We ran HSE06 on r²SCAN+rVV10 geometries on an SnS-type monolayer of SnS (at +4% strain along the zigzag axis with the other axis held, in a form with no polar shift, on the polar form's lattice) (remark: not checked against measurements) and found that its ΔE vs. the polar structure is 120.51 meV per 4-atom cell.
When ML SnSe (structure type: SnS) (second-lowest form kept from a search in a 2×2 cell, on the polar form's lattice, space group Cmm2) is calculated with r²SCAN+rVV10 (remark: not checked against measurements; only roughly relaxed, and may have returned to the polar or another known form), the ΔE vs. the polar structure is 52.00 meV per 4-atom cell, the magnitude of the electrostatic potential step across it is 0.01 V and the thickness measured from the bottom atomic plane to the top atomic plane is 2.84 Å.
When ML GeSe (structure type: SnS) (paraelectric structure with the lattice parameters of the polar phase, at a biaxial strain of -1%) is calculated with LDA (remark: not checked against measurements), the ΔE vs. the polar structure is 17.76 meV per 4-atom cell.
We ran LDA on ML GeS (structure type: SnS) (in a form with no polar shift, on its own relaxed lattice) (remark: not checked against measurements) and found that its ΔE vs. the polar structure is 36.71 meV per 4-atom cell.